First-principles data

rhombohedral Be2Zn3Se4Te in R3m, No. 160
functional: PET-MAD-S 1.6 (machine-learned potential)
formation energy: -0.78 eV/atom

monoclinic Ca2CN2I2 in C2/m, No. 12
functional: DFT (PBEsol)
formation energy: -1.32 eV/atom

tetragonal MoPt3Al2 in P4/mmm, No. 123
functional: AM05
density of states within about 0.2 eV of the Fermi level: 0.519 states/eV per atom

cubic BaMgZnAl in F-43m, No. 216, pressure: 1.5 GPa
functional: HISS+SOC
remark: without LO-TO splitting
highest zone-center phonon frequency: 206 cm-1

NaMg2AlSe4 in I-42m, on the lattice of NaMg2AlS4
functional: r2SCAN meta-GGA
mean distance to the nearest neighbour: 2.388 Å
mean distance from the Se site to its 4 nearest neighbours: 2.466 Å

triclinic Hg2SiSeS3 in P1, No. 1
functional: DFT (PBEsol)
formation energy: -0.39 eV/atom

hexagonal CaAg2Sn3 in P6/mmm, No. 191, same cell size and shape as BaAg2Sn3
functional: r2SCAN meta-GGA
theoretical band gap: 0.00 eV

monoclinic Ta2W2Cu in C2/m, No. 12
functional: r2SCAN meta-GGA
remark: without LO-TO splitting
highest zone-center phonon frequency: 183 cm-1